Calculations on the reaction CH3NH* → CH2NH* + H* on Co/Si-terminated CoSi(100) with RPBE//rev-vdW-DF2 (remark: not checked against measurements) yield a reaction energy (each species adsorbed separately) of 0.48 eV.
Calculations on the reaction O-H* + MoCl5 → O-MoCl4* + HCl on SiOCH, modeled as methylated amorphous SiO2 with 2.8 Si-CH3 and 1.4 OH per nm² (surface cell area 1.45 nm²) with optB88-vdW//r²SCAN+rVV10 (remark: not checked against measurements; one patch of a glass that a learned potential made; the slab may have a lower form) yield a reaction energy (from the separated reactants to the adsorbed products) of -0.79 eV, a reaction energy (from the separated reactants to the separated products) of -0.42 eV and a desorption energy of the gaseous product of 0.37 eV.
Calculations on B2(a) → 2 B(a) over Ir(211) with optB88-vdW//rev-vdW-DF2 (remark: not checked against measurements) yield a reaction energy (each species adsorbed separately) of -1.07 eV.
Calculations on CHC(CF3)O* + O* → CC(CF3)O* + OH* on Rh(111) with rev-vdW-DF2 (remark: not checked against measurements) yield a reaction energy (each species adsorbed separately) of 0.24 eV.
With RPBE//rev-vdW-DF2, we obtain for SiHI3* → SiI3* + H* on the Si-terminated tetragonal WSi2(112) surface (remark: not checked against measurements; a pose with a barely broken bond is lower) a reaction energy (each species adsorbed separately) of -1.43 eV.
With RPBE//rev-vdW-DF2, we obtain for the reaction COOH* → CO* + OH* on Ru/Si-terminated CsCl-type RuSi(110) (remark: not checked against measurements) a reaction energy (each species adsorbed separately) of -1.09 eV.
Calculations on the reaction Mo(CO)6 → Mo(CO)5* + CO at a full inhibitor layer of butylamine (bound by BuNH2 + OH* → C4H10N* + H2O; 3.6 per nm²), less one molecule per cell, on amorphous Al2O3 with 7.2 OH per 100 Å² of surface (surface cell area 1.11 nm²) with r²SCAN+rVV10 (remark: not checked against measurements; one patch of a glass that a learned potential made; the slab has a lower form) yield a reaction energy (from the separated reactants to the adsorbed products) of 0.40 eV.
With RPBE//rev-vdW-DF2, we obtain for scission of surface-bound Al(CH3)2 into surface-bound Al(CH3) and CH3 on Mo(110) (remark: this method puts whole depositions too far uphill) a reaction energy (each species adsorbed separately) of -0.60 eV.
With r²SCAN+rVV10, we obtain for the reaction SiH2* → Si* + H2(g) (elimination from an adsorbed fragment; the group's H leaves with one of its own H atoms) bridging neighbouring atoms of two dimers in one row (Ge and Ge) on otherwise clean Ge(001)-(2×1) surface (2.56 nm² supercell) (remark: not checked against measurements) a reaction energy (to the separated products) of 1.17 eV, a reaction energy (to the adsorbed products, before desorption) of 1.10 eV and a desorption energy of the gaseous product of 0.07 eV.
With rev-vdW-DF2, we obtain for SiH3CH2CHCH2 dissociation into CH2CHCH2 and SiH3 on the Si-terminated (011) surface of MnP-type RhSi (lattice axes b < a < c) (remark: not checked against measurements) a reaction energy (each species adsorbed separately) of -0.98 eV.
Calculations on the loss of one H atom from adsorbed CH3N(C)CH2CH2N(CH2)CH3 to the Al/Ni-terminated NiAl(110) surface, leaving CH3N(C)CH2CH2N(CH)CH3* and H* with optB88-vdW//rev-vdW-DF2 (remark: not checked against measurements) yield a reaction energy (each species adsorbed separately) of 0.21 eV.
Calculations on the elementary step CHCCHCHC* → CCHCHC* + CH* over the Si termination of C49-TiSi2(021) indexed with a < c < b with RPBE//rev-vdW-DF2 (remark: not checked against measurements) yield a reaction energy (each species adsorbed separately) of -0.13 eV.
Calculations on the reaction [C6H13S]* + HfCl4 → Cl* + [C6H13S]HfCl3 at a full inhibitor layer of hexanethiol (bound by HexSH + OH* → C6H13S* + H2O; 4.2 per nm²), less one molecule per cell, on amorphous HfO2 with 6.7 OH per 100 Å² of surface (surface cell area 1.19 nm²) with r²SCAN+rVV10 (remark: not checked against measurements; one patch of a glass that a learned potential made; the separated products may be too high) yield a reaction energy (from the separated reactants to the separated products) of 0.30 eV.
With RPBE//rev-vdW-DF2, we obtain for *Mo(NH2)Cl → *Mo(HCl)(NH) on β-Mo2N(001) (Mo/N termination) (remark: this method puts whole depositions too far uphill; the program warned about an electronic state) a reaction energy (each species adsorbed separately) of 2.58 eV.
With rev-vdW-DF2 on r²SCAN+rVV10 geometries, we obtain for the reaction Si-O + HF → Si-F + H-O of one molecule with one Si-O bond in carbon-doped oxide (SiCOH) with one CH3 for every three Si (amorphous Si30C10O55H30 model) (local geometry of one site selected for a low transition state: Si–O 1.63 Å, Si–O–Si 127°, 4 O nearest neighbours at the attacked Si, 2 Si at the leaving O) (remark: the same calculation in r2SCAN+rVV10 missed its lab check on reaction energies; the glass is a bond-switching model) a reaction energy (from the free gas and the empty glass, negative if favourable) of -0.51 eV.
With optB88-vdW//r²SCAN+rVV10, we obtain for the reaction AlMe3 → AlMe2* + Me* (AlMe3 = trimethylaluminium) at a full inhibitor layer of acetic acid (bound by AcOH → C2H3O2* + ½ H2; 7.6 per nm²), less one molecule per cell, on bare Ru(0001) surface (surface cell area 1.57 nm²) (remark: not checked against measurements) a reaction energy (from the separated reactants to the adsorbed products) of -1.50 eV.
Calculations on the reaction CH3NH2* → CH3* + NH2* on Ni(111) with rev-vdW-DF2 (remark: not checked against measurements) yield a reaction energy (each species adsorbed separately) of -0.03 eV.
Calculations on the reaction Cl* + H* → HCl(g) (recombinative desorption) at the two atoms of one dimer (Ge-Cl and Ge-H) on otherwise clean Si0.75Ge0.25(001)-(2×1) coherently strained to Si (−1.0% strain) (2.36 nm² supercell) with RPBE//r²SCAN+rVV10 (remark: not checked against measurements; one random arrangement of the alloy) yield a reaction energy (to the separated products) of 1.28 eV, a reaction energy (to the adsorbed products, before desorption) of 1.30 eV and a desorption energy of the gaseous product of -0.02 eV.
Calculations on the ligand transfer F* + Si(CH3)4 → CH3* + SiF(CH3)3, which hands CH3 to a top Zr atom (originally bonded to 5 F and 3 O) on fluorinated monoclinic ZrO2(-111), with 18.0 F per nm² (1.33 nm² cell) with rev-vdW-DF2//r²SCAN+rVV10 (remark: not checked against measurements; other bonds change too; the product has a lower form; the starting site has a lower form; the surface is metastable, as it has a lower form) yield a reaction energy (from the separated reactants to the separated products) of 1.33 eV and a desorption energy of the gaseous product of 0.89 eV.
Calculations on the reaction MoBr4* + Si* → MoBr3* + SiBr* on Si-terminated Mo3Si(110) with r²SCAN+rVV10//rev-vdW-DF2 (remark: this method puts whole depositions too far uphill) yield a reaction energy (each species adsorbed separately) of -0.37 eV.
With RPBE//rev-vdW-DF2, we obtain for the reaction cyclo[C(CH3)CH2CH2CHCH]* → MeCpH* + H* on Si-terminated PtSi(011) (axes b < a < c) (MeCpH: 1-methylcyclopentadiene) (remark: not checked against measurements) a reaction energy (each species adsorbed separately) of -0.37 eV.
Calculations on SiCl3CH3(ads) → SiCl2CH3(ads) + Cl(ads) on hexagonal MoSi2(10-11) (Si termination) with rev-vdW-DF2 (remark: not checked against measurements) yield a reaction energy (each species adsorbed separately) of -0.68 eV.
Calculations on the reaction [C2H5O]* + Ru(EtCp)2 → EtCp* + [C2H5O]Ru(EtCp) (Ru(EtCp)2 = bis(ethylcyclopentadienyl)ruthenium) at a full inhibitor layer of ethanol (bound by EtOH + OH* → C2H5O* + H2O; 4.1 per nm²), less one molecule per cell, on amorphous TiO2 with 4.1 OH per 100 Å² of surface (surface cell area 1.46 nm²) with rev-vdW-DF2//r²SCAN+rVV10 (remark: not checked against measurements; one patch of a glass that a learned potential made; the separated products may be too high) yield a reaction energy (from the separated reactants to the separated products) of 2.36 eV.
Calculations on the reaction AlBrI2* → AlBrI* + I* on Al-terminated Al3Ta(110) with rev-vdW-DF2 (remark: this method puts whole depositions too far uphill) yield a reaction energy (each species adsorbed separately) of 0.29 eV.